DFT results

Within HSE06+D3(BJ), a dangling O bond (O bonded to only one Hf) near the amorphous HfO₂/single-layer MoS₂ interface (2.0 Å into the amorphous HfO2 from interface 1) (remark: one site in one model; this method missed its lab check) is found to have a transition level above valence band of monolayer MoS2 (+1/-1) of 0.89 eV, a transition level below conduction band of monolayer MoS2 (+1/-1) of 1.23 eV, a transition level above valence band of amorphous HfO2 (+1/-1) of 1.72 eV and a transition level below conduction band of amorphous HfO2 (+1/-1) of 3.83 eV.

an O dangling bond (backed by one Si) near the interface of amorphous SiO2 on monolayer MoS2 (0.5 Å into the amorphous SiO2 from interface 1) was studied in HSE06+D3(BJ) (remark: one site in one model; includes a wider rearrangement of the stack; not converged with the cell's size; this method missed its lab check), where its transition level above valence band of monolayer MoS2 (+1/-1) equals 1.02 eV, its transition level below conduction band of monolayer MoS2 (+1/-1) equals 1.10 eV, its transition level above valence band of amorphous SiO2 (+1/-1) equals 3.72 eV and its transition level below conduction band of amorphous SiO2 (+1/-1) equals 3.75 eV.